Relaxed structures from a DFT study of Co substituting for Ni at the coincidence interface of NiAl(110) with O-terminated α-quartz SiO2(0001)

They can include metastable forms and reference structures, such as a clean host or a free molecule. Learned potentials proposed many of the starting structures, and made any amorphous part.

A periodic cell (Al92CoNi91O96Si40, net moment 2.1 μB), relaxed in r2SCAN with the first 54 atoms held:
320
Lattice="8.5906 0 0 0 20.2483 0 -0.2055 -1.1179 22.9978" pbc="T T T"
Al 0.323 1.729 0.011
Al 5.979 9.548 0.025
Al 0.394 13.598 -0.001
Ni 4.376 11.595 0.145
Ni 4.623 15.631 0.084
Ni 7.573 15.771 0.084
Al 6.074 5.73 0.183
Ni 1.766 19.882 0.2
Ni 4.412 19.917 0.238
Ni 7.407 20.069 0.189
Ni 7.306 3.6 0.286
Ni 2.131 4.267 0.263
Ni 1.568 7.398 0.301
Ni 7.726 11.599 0.334
Ni 4.506 3.777 0.377
Ni 7.671 7.635 0.387
Ni 3.167 9.546 0.438
Ni 1.755 11.624 0.533
O 2.204 10.683 20.132
Si 1.721 12.199 20.113
Si 6.151 -0.818 20.418
Si 1.805 7.101 20.401
Si 5.924 9.851 20.381
Si 6.051 14.707 20.443
Si 1.688 17.089 20.406
Si 5.831 4.633 20.533
Si 1.35 2.234 20.606
O 5.475 0.411 21.19
O 1.165 8.38 21.202
O 6.087 8.532 21.294
O 2.344 15.921 21.348
O 1.01 3.581 21.419
O 5.422 11.062 21.354
O 6.557 13.489 21.383
O 5.229 15.69 21.448
O 6.41 18.176 21.432
O 2.326 6.003 21.451
Al 2.36 9.73 21.535
O 0.728 17.831 21.503
O 6.87 3.853 21.569
O 1.46 12.817 21.64
O 1.416 0.973 21.668
O 4.889 5.296 21.715
Al -0.101 4.444 22.546
Al 3.287 5 22.596
Al 5.874 12.322 22.563
Al 5.809 16.915 22.613
Al 5.644 0.659 22.918
Al 0.334 8.46 22.94
Al 3.006 16.685 22.894
Al 0.069 16.781 22.876
Al 2.833 0.674 22.972
Al 2.891 12.56 22.989
Ni 1.487 14.754 22.977
Ni 4.7 13.733 1.824
Ni 4.661 17.791 1.837
Ni 7.375 17.814 1.772
Ni 7.425 13.74 1.915
Al 3.175 15.746 1.942
Ni 1.737 17.77 1.904
Ni 7.423 1.65 2.008
Al 0.361 3.655 2.038
Al 0.328 15.736 1.969
Al 6.058 15.761 1.977
Al 0.269 19.824 2.046
Ni 1.72 1.56 2.065
Ni 4.568 1.61 2.077
Ni 4.498 5.673 2.067
Ni 7.557 5.654 2.064
Al 6.009 7.65 2.085
Al 3.199 7.736 2.058
Ni 7.481 9.663 2.056
Al 6.049 11.711 2.07
Ni 1.756 13.707 2.098
Al 3.125 19.816 2.123
Al 6.003 19.865 2.062
Al 6.005 3.662 2.205
Ni 1.767 5.703 2.183
Ni 4.723 9.709 2.191
Al 3.27 11.69 2.249
Al 3.116 3.594 2.251
Al 0.372 7.701 2.267
Ni 1.691 9.723 2.312
Al 0.282 11.719 2.32
Al 0.27 17.771 3.918
Al 3.187 17.774 3.942
Al 6.035 13.748 4.046
Ni 1.752 15.75 3.955
Ni 4.622 15.773 3.98
Ni 7.456 15.755 4.001
Al 6.038 17.791 3.963
Al 0.28 1.597 4.094
Al 3.141 1.583 4.138
Al 6.037 1.598 4.112
Ni 7.494 3.632 4.128
Al 0.318 5.648 4.144
Al 6.035 5.639 4.109
Ni 7.442 7.65 4.108
Ni 4.614 7.655 4.085
Al 3.221 13.748 4.077
Al 0.295 13.751 4.111
Ni 1.687 19.812 4.076
Ni 4.601 19.807 4.066
Ni 7.458 19.813 4.065
Ni 1.684 3.617 4.181
Ni 4.592 3.613 4.17
Al 3.166 5.646 4.164
Ni 1.797 7.685 4.172
Al 0.288 9.701 4.218
Al 3.216 9.697 4.198
Al 6.069 9.688 4.163
Ni 1.777 11.718 4.237
Ni 4.666 11.715 4.214
Ni 7.425 11.735 4.232
Ni 1.722 17.799 5.886
Al 0.357 15.752 6.042
Al 3.14 15.762 6.033
Al 6.034 15.765 6.047
Ni 4.572 17.802 6.002
Ni 7.491 17.763 5.981
Ni 4.608 1.613 6.142
Ni 7.491 5.65 6.148
Al 6.037 7.654 6.141
Ni 1.771 13.721 6.147
Al 0.294 19.814 6.113
Al 3.136 19.828 6.081
Al 6.035 19.814 6.081
Ni 1.681 1.589 6.185
Ni 7.482 1.585 6.183
Al 0.304 3.628 6.217
Al 3.125 3.614 6.17
Al 6.068 3.605 6.181
Ni 4.61 5.606 6.153
Ni 1.72 5.666 6.176
Al 0.309 7.684 6.164
Al 3.203 7.667 6.151
Ni 1.753 9.721 6.215
Ni 4.636 9.692 6.22
Ni 7.464 9.7 6.188
Al 0.301 11.729 6.242
Al 3.21 11.723 6.217
Al 6.05 11.746 6.244
Ni 4.614 13.754 6.152
Ni 7.464 13.755 6.175
Ni 4.488 15.8 8.03
Ni 7.592 15.768 8.027
Al 0.356 17.781 7.957
Al 3.082 17.804 7.959
Al 6.035 17.767 7.964
Al 3.152 1.585 8.108
Ni 4.545 3.606 8.144
Al 3.159 5.639 8.145
Al 6.083 5.63 8.114
Ni 1.804 7.691 8.124
Ni 4.551 19.792 8.057
Ni 7.47 19.798 8.133
Al 6.041 1.533 8.157
Al 0.285 1.584 8.243
Al 0.287 5.689 8.235
Ni 4.6 7.662 8.161
Co 7.449 7.684 8.158
Al 0.292 9.702 8.211
Al 3.193 9.691 8.192
Al 6.074 9.707 8.184
Al 0.368 13.74 8.155
Al 3.219 13.732 8.198
Al 5.964 13.841 8.237
Ni 1.721 19.842 8.225
Ni 1.723 3.629 8.305
Ni 7.547 3.612 8.271
Ni 1.796 11.733 8.259
Ni 4.636 11.709 8.269
Ni 7.405 11.786 8.338
Ni 1.783 15.716 8.288
Ni 6.077 15.844 9.847
Ni 4.554 17.762 9.763
Ni 7.472 17.835 9.795
Ni 7.495 13.815 9.948
Ni 4.562 1.588 9.999
Ni 1.78 5.648 10.033
Ni 4.661 5.699 9.969
Ni 4.665 9.66 10.03
Ni 1.681 17.817 9.956
Ni 1.837 1.586 10.059
Ni 7.375 1.65 10.146
Al 5.97 3.61 10.077
Ni 0.342 7.64 10.057
Ni 7.454 9.618 10.133
Ni 1.732 9.72 10.059
Ni 1.796 13.666 10.108
Ni 7.388 5.621 10.154
Al 6.069 7.676 10.235
Ni 5.924 19.733 10.174
Al 0.127 -0.383 10.344
Al 3.253 11.634 10.347
Al 0.31 11.77 10.317
Al 0.243 15.871 10.316
Al 3.3 -0.497 10.432
Al 3.131 7.679 10.418
Al 3.292 15.825 10.354
Al 3.248 3.668 10.499
Al 6.033 11.766 10.541
Al 0.394 3.587 10.604
O 4.568 12.359 11.622
O 7.639 11.238 11.665
O 3.155 14.55 11.652
Al 6.005 17.519 11.662
O 0.192 15.347 12.021
Al 5.539 0.895 12.089
Al 0.943 8.012 12.212
Al 1.365 18.37 12.18
O 0.316 -0.423 12.313
O 3.635 4.142 12.271
O 0.649 4.178 12.308
Al 5.269 5.388 12.288
O 7.077 5.58 12.301
O 2.771 7.946 12.297
O 2.911 19.209 12.549
O 7.113 1.45 12.643
Si 3.944 13.521 12.649
O 4.61 17.174 12.686
O 7.229 17.384 12.897
O 0.473 9.406 13.106
O 4.457 1.722 13.165
Si 8.355 5.176 13.181
O 4.996 6.844 13.163
Si 8.155 10.707 13.166
Si 8.207 16.187 13.238
Si 8.28 0.658 13.384
Si 4.024 18.431 13.441
Si 4.012 3.179 13.527
Si 3.831 7.825 13.544
O 5.129 14.284 13.474
O 0.634 6.597 13.694
O 2.956 12.723 13.696
O 0.991 17.239 13.68
O 5.24 19.513 13.734
O 0.406 11.953 13.79
O 0.797 1.692 13.936
O 5.298 4.185 13.953
O 4.421 9.267 13.991
O 6.812 10.399 13.985
O 7.562 15.187 14.346
O 7.802 4.585 14.602
O 7.654 -0.164 14.654
O 2.927 3.092 14.716
Si 1.755 12.181 14.671
O 2.992 7.179 14.77
Si 6.085 14.599 14.762
O 3.298 17.929 14.806
Si 5.713 9.657 14.885
Si 6.159 -0.584 15.098
Si 1.819 17.386 15.135
Si 1.73 2.098 15.184
Si 6.324 4.402 15.231
Si 1.461 6.936 15.161
O 2.027 10.774 15.452
O 6.242 13.199 15.544
O 6.3 8.318 15.592
O 1.72 15.91 15.692
O 2.222 0.697 15.821
O 0.948 8.309 15.843
O 1.496 13.301 15.809
O 5.441 15.698 15.77
O 6.134 18.264 15.862
O 5.467 0.566 15.982
O 5.853 5.711 16.03
O 5.289 10.725 16.008
O 6.227 3.091 16.134
O 1.403 5.651 16.117
O 1.149 18.484 16.09
O 0.975 2.974 16.319
Si 1.547 9.669 16.551
Si 6.063 7.172 16.705
Si 5.731 12.134 16.651
Si 1.569 14.645 16.683
Si 5.755 16.96 16.74
Si 1.71 -0.433 16.855
Si 5.675 1.821 16.966
Si 1.236 4.366 17.098
O 2.836 9.269 17.433
O 4.4 12.646 17.395
O 0.365 10.258 17.488
O 0.202 14.775 17.536
O 4.253 2.202 17.634
O 7.392 7.072 17.629
O 4.763 7.501 17.594
O 2.878 14.722 17.619
O 4.407 17.212 17.608
O 0.465 0.124 17.693
O 6.934 11.938 17.689
O 7.057 16.721 17.67
O 2.985 -0.812 17.753
O -0.118 4.639 17.95
O 2.576 4.222 18.028
O 6.756 1.431 18.076
Si 3.864 8.548 18.442
Si 3.844 13.73 18.443
Si 8.055 11.136 18.513
Si 8.146 15.89 18.523
Si 3.873 18.389 18.597
Si 3.602 3.172 18.747
Si 7.951 5.989 18.687
Si 8.042 0.759 18.764
O 0.807 16.747 19.087
O 4.817 9.604 19.201
O 0.373 12.28 19.232
O 5.107 14.419 19.159
O 5.211 19.066 19.155
O 0.65 6.563 19.434
O 0.183 1.96 19.544
O 4.848 3.884 19.507
O 3.046 7.69 19.55
O 7.33 10.212 19.626
O 2.928 13.1 19.587
O 6.739 5.652 19.697
O 7.593 -0.4 19.785
O 2.769 2.321 19.835
O 7.418 15.313 19.831
O 2.962 17.907 19.834

A periodic cell (Al92CoNi91O96Si40, net moment 1.2 μB), relaxed in r2SCAN with the first 54 atoms held:
320
Lattice="8.5906 0 0 0 20.2483 0 -0.2055 -1.1179 22.9978" pbc="T T T"
Al 0.323 1.729 0.011
Al 5.979 9.548 0.025
Al 0.394 13.598 -0.001
Ni 4.376 11.595 0.145
Ni 4.623 15.631 0.084
Ni 7.573 15.771 0.084
Al 6.074 5.73 0.183
Ni 1.766 19.882 0.2
Ni 4.412 19.917 0.238
Ni 7.407 20.069 0.189
Ni 7.306 3.6 0.286
Ni 2.131 4.267 0.263
Ni 1.568 7.398 0.301
Ni 7.726 11.599 0.334
Ni 4.506 3.777 0.377
Ni 7.671 7.635 0.387
Ni 3.167 9.546 0.438
Ni 1.755 11.624 0.533
O 2.204 10.683 20.132
Si 1.721 12.199 20.113
Si 6.151 -0.818 20.418
Si 1.805 7.101 20.401
Si 5.924 9.851 20.381
Si 6.051 14.707 20.443
Si 1.688 17.089 20.406
Si 5.831 4.633 20.533
Si 1.35 2.234 20.606
O 5.475 0.411 21.19
O 1.165 8.38 21.202
O 6.087 8.532 21.294
O 2.344 15.921 21.348
O 1.01 3.581 21.419
O 5.422 11.062 21.354
O 6.557 13.489 21.383
O 5.229 15.69 21.448
O 6.41 18.176 21.432
O 2.326 6.003 21.451
Al 2.36 9.73 21.535
O 0.728 17.831 21.503
O 6.87 3.853 21.569
O 1.46 12.817 21.64
O 1.416 0.973 21.668
O 4.889 5.296 21.715
Al -0.101 4.444 22.546
Al 3.287 5 22.596
Al 5.874 12.322 22.563
Al 5.809 16.915 22.613
Al 5.644 0.659 22.918
Al 0.334 8.46 22.94
Al 3.006 16.685 22.894
Al 0.069 16.781 22.876
Al 2.833 0.674 22.972
Al 2.891 12.56 22.989
Ni 1.487 14.754 22.977
Ni 4.699 13.732 1.824
Ni 4.661 17.789 1.837
Ni 7.374 17.812 1.771
Ni 7.426 13.736 1.92
Al 3.175 15.744 1.942
Ni 1.737 17.768 1.904
Ni 7.423 1.649 2.006
Al 0.364 3.655 2.032
Al 0.328 15.734 1.969
Al 6.058 15.759 1.977
Al 0.268 19.82 2.045
Ni 1.721 1.557 2.065
Ni 4.567 1.607 2.072
Ni 4.498 5.672 2.068
Ni 7.556 5.652 2.066
Al 6.009 7.649 2.086
Al 3.199 7.734 2.056
Ni 7.481 9.663 2.058
Al 6.047 11.709 2.068
Ni 1.757 13.705 2.097
Al 3.125 19.811 2.122
Al 6.003 19.861 2.062
Al 3.117 3.592 2.249
Al 6.001 3.66 2.202
Ni 1.768 5.702 2.183
Ni 4.723 9.707 2.191
Al 3.27 11.687 2.249
Al 0.372 7.698 2.267
Ni 1.691 9.721 2.312
Al 0.283 11.716 2.318
Al 0.27 17.767 3.919
Al 3.186 17.769 3.942
Al 6.032 13.746 4.047
Ni 1.752 15.745 3.957
Ni 4.621 15.769 3.982
Ni 7.456 15.751 4.002
Al 6.038 17.787 3.963
Al 0.281 1.59 4.089
Al 3.143 1.578 4.133
Al 6.034 1.592 4.107
Ni 7.496 3.616 4.108
Al 0.319 5.642 4.144
Al 6.035 5.634 4.108
Ni 7.443 7.645 4.109
Ni 4.609 7.651 4.082
Al 0.297 13.748 4.111
Al 3.22 13.743 4.078
Ni 1.689 19.805 4.072
Ni 4.597 19.801 4.063
Ni 7.459 19.808 4.064
Ni 1.685 3.61 4.174
Ni 4.589 3.611 4.167
Al 3.164 5.641 4.168
Ni 1.8 7.679 4.169
Al 0.288 9.698 4.217
Al 3.214 9.693 4.199
Al 6.069 9.685 4.162
Ni 1.776 11.714 4.237
Ni 4.665 11.709 4.217
Ni 7.423 11.742 4.219
Ni 1.723 17.795 5.89
Al 0.357 15.746 6.043
Al 3.139 15.756 6.036
Al 6.034 15.757 6.048
Ni 4.571 17.794 6
Ni 7.49 17.758 5.981
Ni 4.603 1.609 6.139
Ni 7.489 5.644 6.141
Al 6.033 7.649 6.133
Ni 1.77 13.713 6.146
Al 0.294 19.808 6.109
Al 3.138 19.823 6.083
Al 6.033 19.807 6.073
Ni 1.686 1.585 6.172
Ni 7.481 1.58 6.167
Al 0.3 3.624 6.206
Al 3.126 3.611 6.169
Al 6.067 3.604 6.171
Ni 4.612 5.607 6.156
Ni 1.714 5.657 6.186
Al 0.312 7.677 6.16
Al 3.199 7.661 6.156
Ni 1.748 9.711 6.218
Ni 4.636 9.682 6.218
Ni 7.464 9.691 6.181
Al 0.298 11.721 6.242
Al 3.209 11.714 6.218
Al 6.053 11.738 6.244
Ni 4.613 13.746 6.154
Ni 7.465 13.748 6.173
Ni 4.488 15.793 8.032
Ni 7.592 15.762 8.027
Al 0.356 17.776 7.955
Al 3.083 17.801 7.962
Al 6.034 17.758 7.962
Al 6.04 1.532 8.141
Al 3.163 1.579 8.113
Ni 4.551 3.604 8.144
Al 3.159 5.635 8.146
Al 6.086 5.629 8.11
Ni 1.79 7.684 8.133
Ni 7.444 7.677 8.128
Ni 4.561 19.785 8.055
Ni 7.461 19.789 8.122
Al 0.27 1.578 8.22
Al 0.284 5.686 8.229
Ni 4.607 7.655 8.155
Al 0.291 9.695 8.203
Al 3.193 9.68 8.194
Al 6.072 9.698 8.173
Al 0.369 13.73 8.156
Al 3.217 13.726 8.197
Al 5.964 13.832 8.239
Ni 1.718 19.84 8.224
Ni 1.72 3.614 8.287
Ni 7.538 3.616 8.255
Ni 1.8 11.726 8.264
Ni 4.633 11.703 8.267
Ni 1.782 15.711 8.288
Ni 7.399 11.773 8.352
Ni 6.079 15.839 9.849
Ni 4.557 17.756 9.764
Ni 7.474 17.826 9.792
Ni 7.499 13.813 9.945
Ni 4.592 1.587 9.999
Ni 1.775 5.65 10.03
Ni 4.668 5.7 9.965
Ni 4.678 9.648 10.025
Ni 1.677 17.82 9.959
Co 1.801 1.591 10.088
Ni 7.37 1.647 10.124
Al 5.976 3.608 10.079
Ni 7.4 5.599 10.147
Ni 0.327 7.633 10.06
Ni 7.452 9.604 10.095
Ni 1.722 9.712 10.055
Ni 1.796 13.658 10.108
Al 6.083 7.665 10.223
Ni 5.932 19.731 10.179
Al 0.307 11.756 10.326
Al 0.246 15.867 10.319
Al 3.308 -0.499 10.411
Al 0.1 -0.385 10.355
Al 3.139 7.675 10.418
Al 3.258 11.621 10.351
Al 3.291 15.82 10.353
Al 3.246 3.668 10.498
Al 0.387 3.594 10.634
Al 6.045 11.734 10.57
O 4.572 12.353 11.626
O 7.635 11.309 11.702
O 3.159 14.546 11.651
Al 6.012 17.521 11.663
O 0.198 15.347 12.024
Al 5.554 0.888 12.102
Al 0.941 8.04 12.209
Al 1.367 18.379 12.184
O 0.309 -0.421 12.325
O 0.648 4.199 12.331
O 3.643 4.152 12.269
Al 5.267 5.392 12.288
O 7.074 5.602 12.307
O 2.768 7.958 12.292
Si 3.951 13.519 12.65
O 2.913 19.216 12.551
O 7.099 1.454 12.706
O 4.614 17.181 12.685
O 7.234 17.383 12.899
O 4.431 1.719 13.137
O 0.476 9.44 13.096
Si 8.35 5.201 13.193
O 4.981 6.84 13.17
Si 8.156 10.739 13.182
Si 8.214 16.188 13.241
Si 8.281 0.655 13.407
Si 4.028 18.439 13.44
Si 4.015 3.18 13.52
Si 3.827 7.836 13.543
O 5.137 14.285 13.471
O 0.628 6.621 13.699
O 2.966 12.726 13.703
O 0.996 17.242 13.683
O 5.249 19.52 13.733
O 0.411 11.973 13.822
O 0.81 1.687 13.939
O 5.306 4.174 13.95
O 4.429 9.276 13.981
O 6.82 10.409 14.004
O 7.568 15.188 14.35
O 7.798 4.61 14.615
O 7.669 -0.179 14.678
O 2.937 3.095 14.716
Si 1.768 12.188 14.687
O 2.984 7.209 14.775
Si 6.09 14.599 14.762
O 3.305 17.935 14.806
Si 5.714 9.661 14.889
Si 6.165 -0.584 15.102
Si 1.827 17.39 15.136
Si 1.74 2.102 15.187
Si 6.321 4.406 15.234
Si 1.455 6.954 15.166
O 2.04 10.778 15.46
O 6.245 13.195 15.542
O 6.292 8.316 15.592
O 1.731 15.914 15.693
O 2.23 0.704 15.83
O 1.52 13.305 15.828
O 5.443 15.694 15.772
O 0.936 8.322 15.85
O 6.125 18.262 15.862
O 5.47 0.571 15.979
O 5.833 5.71 16.034
O 5.286 10.724 16.016
O 6.234 3.094 16.138
O 1.408 5.664 16.117
O 1.158 18.487 16.094
O 0.98 2.984 16.314
Si 1.545 9.678 16.557
Si 6.054 7.171 16.704
Si 5.727 12.137 16.651
Si 1.575 14.655 16.692
Si 5.751 16.958 16.741
Si 1.714 -0.43 16.86
Si 5.677 1.823 16.966
Si 1.24 4.375 17.094
O 2.828 9.27 17.444
O 4.393 12.659 17.385
O 0.361 10.274 17.486
O 0.201 14.784 17.534
O 4.254 2.205 17.632
O 7.386 7.069 17.625
O 4.758 7.503 17.596
O 2.877 14.74 17.639
O 4.403 17.211 17.608
O 0.466 0.125 17.695
O 6.924 11.946 17.699
O 7.053 16.725 17.674
O 2.987 -0.807 17.76
O -0.115 4.642 17.947
O 2.579 4.228 18.026
O 6.755 1.429 18.079
Si 3.861 8.55 18.445
Si 3.843 13.735 18.445
Si 8.05 11.144 18.516
Si 8.144 15.894 18.523
Si 3.873 18.388 18.599
Si 3.601 3.175 18.746
Si 7.951 5.99 18.686
Si 8.041 0.759 18.765
O 0.806 16.75 19.088
O 4.817 9.606 19.201
O 0.37 12.286 19.236
O 5.109 14.417 19.159
O 5.213 19.063 19.155
O 0.65 6.568 19.432
O 0.181 1.961 19.546
O 4.848 3.884 19.508
O 3.049 7.69 19.556
O 7.33 10.214 19.627
O 2.931 13.096 19.587
O 6.741 5.651 19.697
O 7.593 -0.4 19.786
O 2.767 2.323 19.832
O 7.418 15.314 19.832
O 2.963 17.907 19.836

A periodic cell (Al92CoNi91O96Si40, net moment 1.7 μB), relaxed in r2SCAN with the first 54 atoms held:
320
Lattice="8.5906 0 0 0 20.2483 0 -0.2055 -1.1179 22.9978" pbc="T T T"
Al 0.323 1.729 0.011
Al 5.979 9.548 0.025
Al 0.394 13.598 -0.001
Ni 4.376 11.595 0.145
Ni 4.623 15.631 0.084
Ni 7.573 15.771 0.084
Al 6.074 5.73 0.183
Ni 1.766 19.882 0.2
Ni 4.412 19.917 0.238
Ni 7.407 20.069 0.189
Ni 7.306 3.6 0.286
Ni 2.131 4.267 0.263
Ni 1.568 7.398 0.301
Ni 7.726 11.599 0.334
Ni 4.506 3.777 0.377
Ni 7.671 7.635 0.387
Ni 3.167 9.546 0.438
Ni 1.755 11.624 0.533
O 2.204 10.683 20.132
Si 1.721 12.199 20.113
Si 6.151 -0.818 20.418
Si 1.805 7.101 20.401
Si 5.924 9.851 20.381
Si 6.051 14.707 20.443
Si 1.688 17.089 20.406
Si 5.831 4.633 20.533
Si 1.35 2.234 20.606
O 5.475 0.411 21.19
O 1.165 8.38 21.202
O 6.087 8.532 21.294
O 2.344 15.921 21.348
O 1.01 3.581 21.419
O 5.422 11.062 21.354
O 6.557 13.489 21.383
O 5.229 15.69 21.448
O 6.41 18.176 21.432
O 2.326 6.003 21.451
Al 2.36 9.73 21.535
O 0.728 17.831 21.503
O 6.87 3.853 21.569
O 1.46 12.817 21.64
O 1.416 0.973 21.668
O 4.889 5.296 21.715
Al -0.101 4.444 22.546
Al 3.287 5 22.596
Al 5.874 12.322 22.563
Al 5.809 16.915 22.613
Al 5.644 0.659 22.918
Al 0.334 8.46 22.94
Al 3.006 16.685 22.894
Al 0.069 16.781 22.876
Al 2.833 0.674 22.972
Al 2.891 12.56 22.989
Ni 1.487 14.754 22.977
Ni 4.7 13.733 1.824
Ni 4.662 17.791 1.837
Ni 7.375 17.814 1.77
Ni 7.427 13.739 1.918
Al 3.175 15.745 1.942
Ni 1.737 17.77 1.904
Ni 7.423 1.649 2.008
Al 0.362 3.655 2.036
Al 0.328 15.736 1.969
Al 6.059 15.761 1.977
Al 0.269 19.823 2.047
Ni 1.721 1.559 2.065
Ni 4.568 1.61 2.076
Ni 4.498 5.673 2.067
Ni 7.558 5.653 2.064
Al 6.009 7.65 2.084
Al 3.2 7.736 2.055
Ni 7.48 9.663 2.059
Al 6.048 11.711 2.068
Ni 1.758 13.706 2.098
Al 3.125 19.815 2.124
Al 6.003 19.864 2.062
Al 6.003 3.661 2.205
Ni 1.768 5.703 2.183
Ni 4.722 9.709 2.193
Al 3.117 3.594 2.251
Al 0.374 7.702 2.267
Ni 1.694 9.723 2.315
Al 0.284 11.718 2.319
Al 3.271 11.689 2.25
Al 0.271 17.77 3.919
Al 3.188 17.773 3.942
Al 6.036 13.749 4.047
Ni 1.753 15.749 3.956
Ni 4.624 15.772 3.981
Ni 7.457 15.753 4.002
Al 6.04 17.79 3.963
Al 0.281 1.596 4.094
Al 3.142 1.582 4.138
Al 6.037 1.597 4.112
Ni 7.495 3.626 4.12
Al 0.319 5.647 4.143
Al 6.035 5.637 4.109
Ni 7.442 7.65 4.105
Ni 4.611 7.652 4.081
Al 3.222 13.747 4.077
Al 0.297 13.75 4.111
Ni 1.687 19.811 4.077
Ni 4.602 19.806 4.066
Ni 7.459 19.812 4.066
Ni 1.684 3.615 4.18
Ni 4.591 3.612 4.171
Al 3.166 5.644 4.166
Ni 1.803 7.685 4.169
Al 0.287 9.701 4.219
Al 3.22 9.697 4.204
Al 6.07 9.688 4.165
Ni 1.778 11.715 4.239
Ni 4.669 11.714 4.216
Ni 7.424 11.742 4.223
Ni 1.723 17.797 5.886
Al 0.358 15.749 6.043
Al 3.142 15.761 6.034
Al 6.038 15.762 6.048
Ni 4.574 17.801 6.002
Ni 7.493 17.763 5.982
Ni 4.607 1.613 6.143
Ni 7.493 5.653 6.143
Al 6.031 7.652 6.128
Ni 1.775 13.719 6.145
Ni 4.617 13.753 6.15
Al 0.295 19.813 6.114
Al 3.137 19.827 6.082
Al 6.035 19.814 6.081
Ni 1.682 1.588 6.183
Ni 7.482 1.585 6.182
Al 0.303 3.629 6.216
Al 3.123 3.615 6.17
Al 6.07 3.606 6.179
Ni 4.609 5.607 6.157
Ni 1.717 5.669 6.18
Al 0.315 7.684 6.155
Al 3.204 7.667 6.155
Ni 1.751 9.717 6.219
Ni 4.65 9.689 6.233
Ni 7.462 9.697 6.19
Al 0.303 11.725 6.242
Al 3.215 11.72 6.216
Al 6.055 11.742 6.248
Ni 7.468 13.748 6.18
Ni 4.492 15.798 8.029
Ni 7.594 15.767 8.028
Al 0.358 17.78 7.957
Al 3.084 17.802 7.958
Al 6.037 17.767 7.965
Al 3.151 1.585 8.108
Ni 4.543 3.604 8.143
Al 3.157 5.642 8.149
Al 6.088 5.625 8.111
Ni 1.796 7.688 8.132
Ni 7.436 7.671 8.1
Ni 4.552 19.792 8.057
Ni 7.471 19.798 8.134
Al 6.041 1.533 8.156
Al 0.285 1.584 8.242
Al 0.283 5.695 8.229
Ni 4.612 7.656 8.154
Al 0.298 9.695 8.209
Al 3.2 9.683 8.19
Al 6.088 9.703 8.213
Al 0.373 13.736 8.156
Al 3.224 13.731 8.196
Al 5.968 13.835 8.239
Ni 1.722 19.841 8.226
Ni 1.722 3.63 8.304
Ni 7.549 3.612 8.271
Ni 1.808 11.732 8.254
Ni 4.638 11.706 8.268
Ni 7.413 11.776 8.343
Ni 1.785 15.714 8.288
Ni 6.079 15.843 9.847
Ni 4.554 17.761 9.763
Ni 7.475 17.833 9.796
Ni 7.5 13.815 9.948
Ni 4.561 1.587 9.999
Ni 1.765 5.658 10.031
Ni 4.668 5.699 9.963
Ni 4.654 9.645 10.041
Ni 1.683 17.816 9.956
Ni 1.836 1.589 10.059
Ni 7.375 1.645 10.144
Al 5.97 3.605 10.076
Ni 7.399 5.595 10.148
Ni 0.307 7.651 10.051
Ni 1.753 9.72 10.056
Ni 1.802 13.665 10.106
Al 6.085 7.666 10.215
Co 7.528 9.61 10.189
Ni 5.924 19.732 10.174
Al 0.129 -0.384 10.344
Al 0.322 11.771 10.318
Al 0.247 15.87 10.317
Al 3.3 -0.498 10.435
Al 3.135 7.674 10.418
Al 3.258 11.63 10.35
Al 3.296 15.821 10.353
Al 3.246 3.673 10.495
Al 6.036 11.752 10.538
Al 0.392 3.588 10.613
O 4.574 12.356 11.621
O 7.64 11.245 11.676
O 3.159 14.547 11.651
Al 6.005 17.516 11.662
O 0.194 15.346 12.022
Al 5.539 0.893 12.09
Al 0.926 8.026 12.209
Al 1.364 18.369 12.18
O 0.316 -0.424 12.313
O 3.635 4.143 12.267
O 0.646 4.179 12.317
Al 5.267 5.389 12.287
O 7.071 5.581 12.307
O 2.755 7.946 12.292
O 2.912 19.209 12.545
O 7.111 1.448 12.646
Si 3.949 13.518 12.648
O 4.61 17.174 12.687
O 7.23 17.383 12.896
O 0.477 9.418 13.121
O 4.453 1.722 13.161
Si 8.35 5.179 13.187
O 4.98 6.843 13.158
Si 8.155 10.717 13.178
Si 8.208 16.186 13.239
Si 8.279 0.656 13.385
Si 4.024 18.433 13.44
Si 4.01 3.18 13.524
Si 3.82 7.83 13.539
O 5.132 14.282 13.474
O 0.625 6.602 13.696
O 2.96 12.721 13.695
O 0.991 17.239 13.681
O 5.24 19.515 13.732
O 0.405 11.964 13.801
O 0.797 1.69 13.936
O 5.295 4.184 13.953
O 4.419 9.269 13.982
O 6.81 10.406 13.993
O 7.564 15.186 14.348
O 7.798 4.586 14.608
O 7.655 -0.167 14.655
O 2.925 3.093 14.713
Si 1.759 12.183 14.675
O 2.984 7.191 14.769
Si 6.087 14.597 14.763
O 3.298 17.933 14.805
Si 5.707 9.658 14.883
Si 6.159 -0.585 15.097
Si 1.819 17.388 15.135
Si 1.73 2.099 15.184
Si 6.32 4.403 15.232
Si 1.454 6.941 15.161
O 2.028 10.775 15.454
O 6.244 13.196 15.544
O 6.292 8.317 15.59
O 1.723 15.913 15.693
O 2.223 0.699 15.821
O 0.941 8.311 15.848
O 1.507 13.303 15.814
O 5.442 15.695 15.771
O 6.132 18.262 15.858
O 5.467 0.565 15.982
O 5.845 5.711 16.031
O 5.282 10.724 16.009
O 6.224 3.091 16.135
O 1.404 5.654 16.116
O 1.15 18.486 16.091
O 0.974 2.976 16.318
Si 1.544 9.671 16.553
Si 6.058 7.172 16.703
Si 5.728 12.132 16.65
Si 1.572 14.648 16.686
Si 5.754 16.959 16.739
Si 1.71 -0.432 16.855
Si 5.674 1.82 16.966
Si 1.236 4.369 17.096
O 2.833 9.27 17.436
O 4.397 12.651 17.391
O 0.363 10.262 17.488
O 0.202 14.777 17.535
O 4.252 2.201 17.635
O 7.389 7.071 17.627
O 4.76 7.502 17.594
O 2.878 14.729 17.626
O 4.406 17.213 17.607
O 0.465 0.125 17.694
O 6.928 11.937 17.692
O 7.056 16.723 17.671
O 2.985 -0.811 17.753
O -0.118 4.64 17.949
O 2.576 4.223 18.026
O 6.755 1.431 18.077
Si 3.862 8.549 18.443
Si 3.843 13.732 18.444
Si 8.053 11.138 18.514
Si 8.145 15.891 18.523
Si 3.873 18.389 18.597
Si 3.601 3.173 18.747
Si 7.951 5.99 18.686
Si 8.041 0.76 18.764
O 0.807 16.747 19.087
O 4.817 9.604 19.201
O 0.372 12.282 19.233
O 5.108 14.418 19.159
O 5.211 19.066 19.155
O 0.65 6.566 19.433
O 0.182 1.961 19.545
O 4.848 3.884 19.507
O 3.046 7.691 19.553
O 7.331 10.213 19.628
O 2.929 13.099 19.587
O 6.74 5.652 19.697
O 7.593 -0.4 19.785
O 2.768 2.322 19.835
O 7.418 15.313 19.831
O 2.962 17.907 19.834
